DFT results

Crystal & Case & Theory & Remark & Result \\
\hline
single-layer SnS-type PbGeS$_{2}$ with upper Ge/S and lower Pb/S atoms & geometry optimization started from a polar phase & HSE06 on r2SCAN+rVV10 geometries & not checked against measurements; another form is lower than the polar one & E$_{VBM}$ referred to the vacuum level above, on the Γ–X path at 0.80 of its length from Γ -5.666 eV; conduction band minimum at Y relative to the top vacuum level -3.829 eV \\
bilayer of α-In2Se3-type Al2Te3 (fourfold side down) on α-In2Se3-type Al2Te3 (fourfold side up) in AcBbA BaAcB stacking & stacking listed bottom to top, anions in uppercase & LDA & not checked against measurements & valence band edge referenced to the upper vacuum level -5.696 eV; vacuum-aligned CBM (top-side vacuum reference) -5.046 eV \\
a bilayer of SnSSe (S-Sn-Se from the bottom) on PtSe2 in AbC AbC stacking & sites lettered from the bottom, anions in capitals, strained to a common lattice & optB86b-vdW & not checked against measurements & valence band edge referenced to the upper vacuum level -5.393 eV; vacuum-aligned CBM (top-side vacuum reference) -5.178 eV \\
NbOI$_{2}$-type phase of monolayer NbOI$_{2}$ & under +1% biaxial strain, relaxed from a polar initial structure & HSE06 on r2SCAN+rVV10 geometries & not checked against measurements & valence band maximum relative to the vacuum above (at X) -5.925 eV; conduction band minimum at Y relative to the top vacuum level -4.074 eV \\
2D heterojunction of monolayer SnSe$_{2}$ and polar α-In$_{2}$Se$_{3}$-structured monolayer In$_{2}$Te$_{3}$ & 2×2 overlayer on a (√3×√3)R30° polar substrate strained to fit, octahedral side up, substrate P↓ (away from SnSe$_{2}$) & rev-vdW-DF2 with spin-orbit coupling & not checked against measurements & valence band top relative to E$_{vac}$ on the upper side, at the folded-zone Γ point of the supercell -5.794 eV; fraction of the VBM probability density in layer 1 from the bottom 99 %; fraction of the VBM probability density in layer 2 from the bottom 1 %; conduction band minimum at the supercell Γ point relative to the vacuum level above -5.481 eV; layer 1 contribution to the CBM (layers counted from the bottom) 2 %; layer 2 contribution to the CBM (layers counted from the bottom) 98 % \\
bilayer of SnSSe (S-Sn-Se from the bottom) in AbC BcA stacking & stacking listed bottom to top, anions in uppercase & rev-vdW-DF2 with spin-orbit coupling & not checked against measurements & Γ-point valence band edge referenced to the upper vacuum level -5.765 eV; fraction of the VBM probability density in layer 1 from the bottom 100 %; fraction of the VBM probability density in layer 2 from the bottom 0.00 %; M-valley conduction band edge E$_{c}$ relative to the vacuum level on the upper side -5.440 eV; layer 1 contribution to the CBM (layers counted from the bottom) 22 %; layer 2 contribution to the CBM (layers counted from the bottom) 78 % \\
two-layer GaSe in parallel orientation (lower layer AbbA, upper layer BccB) & +4% in-plane biaxial strain, sites labeled bottom to top, uppercase for anions and lowercase for cations & r2SCAN+rVV10 & not checked against measurements & energy of the top of the valence band measured from the vacuum level on the upper side, at 0.15 of the distance from Γ to K -5.605 eV; fraction of the VBM probability density in layer 1 from the bottom 50 %; fraction of the VBM probability density in layer 2 from the bottom 50 %; conduction band minimum at Γ relative to the top vacuum level -4.468 eV; layer 1 contribution to the CBM (layers counted from the bottom) 49 %; layer 2 contribution to the CBM (layers counted from the bottom) 51 % \\
SnSSe (S-Sn-Se from the bottom) on ZrSe$_{2}$ bilayer with the ZrSe$_{2}$ layer on AbC and the SnSSe layer on BcA sites & site order bottom to top, uppercase = anion, coherently strained layers & LDA & not checked against measurements; rough, as the gap is nearly or fully closed & valence band edge referenced to the upper vacuum level -5.506 eV; vacuum-aligned CBM (top-side vacuum reference) -5.451 eV \\
a bilayer of GaSe-type Ga2SeTe (Se-Ga-Ga-Te from the bottom) in AbbA BccB stacking & sites lettered from the bottom, anions in capitals & optB86b-vdW & not checked against measurements & valence band edge referenced to the upper vacuum level -4.974 eV; vacuum-aligned CBM (top-side vacuum reference) -4.081 eV \\
antiparallel (AP) GaSe-type InS bilayer, stacked AbbA CbbC from bottom to top & stacking listed bottom to top, anions in uppercase & optB86b-vdW & not checked against measurements & valence band edge referenced to the upper vacuum level -6.273 eV; vacuum-aligned CBM (top-side vacuum reference) -4.928 eV \\
a bilayer of H-MoSTe (Te-Mo-S from the bottom) on H-MoSTe (S-Mo-Te from the bottom) in AbA BaB stacking & sites lettered from the bottom, anions in capitals & optB86b-vdW & not checked against measurements & valence band edge referenced to the upper vacuum level -6.059 eV; vacuum-aligned CBM (top-side vacuum reference) -5.162 eV \\
Se-In-In-S-S-In-In-Se (bottom to top) In$_{2}$SSe bilayer of GaSe-type layers in AbbA BaaB stacking & stacking listed bottom to top, anions in uppercase & r2SCAN+rVV10 & not checked against measurements & E$_{VBM}$ − E$_{vac}$(top) at 0.17 of the way from Γ to M -6.092 eV; fraction of the VBM probability density in layer 1 from the bottom 50 %; fraction of the VBM probability density in layer 2 from the bottom 50 %; conduction band minimum at Γ relative to the top vacuum level -4.371 eV; layer 1 contribution to the CBM (layers counted from the bottom) 50 %; layer 2 contribution to the CBM (layers counted from the bottom) 50 % \\
bilayer of α-In2Se3-type Al2Se3 (fourfold side down) on α-In2Se3-type Al2Se3 (fourfold side up) in AcBbA BaAcB stacking & stacking listed bottom to top, anions in uppercase & r2SCAN+rVV10 & not checked against measurements & E$_{VBM}$ − E$_{vac}$(top) at 0.24 of the way from Γ to M -6.855 eV; fraction of the VBM probability density in layer 1 from the bottom 50 %; fraction of the VBM probability density in layer 2 from the bottom 50 %; M-valley conduction band edge E$_{c}$ relative to the vacuum level on the upper side -4.980 eV; layer 1 contribution to the CBM (layers counted from the bottom) 50 %; layer 2 contribution to the CBM (layers counted from the bottom) 50 % \\
antiparallel (AP) GaSe-type GaTe bilayer, stacked AbbA CbbC from bottom to top & stacking listed bottom to top, anions in uppercase & HSE06 on r2SCAN+rVV10 geometries & not checked against measurements & energy of the top of the valence band measured from the vacuum level on the upper side, at 0.12 of the distance from Γ to K -5.320 eV; fraction of the VBM probability density in layer 1 from the bottom 50 %; fraction of the VBM probability density in layer 2 from the bottom 50 %; M-valley conduction band edge E$_{c}$ relative to the vacuum level on the upper side -3.645 eV; layer 1 contribution to the CBM (layers counted from the bottom) 50 %; layer 2 contribution to the CBM (layers counted from the bottom) 50 % \\
a parallel bilayer of MgBr2 on ZrSe2 in AbC AbC stacking & sites lettered from the bottom, anions in capitals, strained to a common lattice & rev-vdW-DF2 & not checked against measurements & valence band edge referenced to the upper vacuum level -5.668 eV; vacuum-aligned CBM (top-side vacuum reference) -5.181 eV \\
two-layer GaS in parallel orientation (lower layer AbbA, upper layer BccB) & -4% in-plane biaxial strain, sites labeled bottom to top, uppercase for anions and lowercase for cations & LDA & not checked against measurements & valence band edge referenced to the upper vacuum level -6.377 eV; vacuum-aligned CBM (top-side vacuum reference) -4.127 eV \\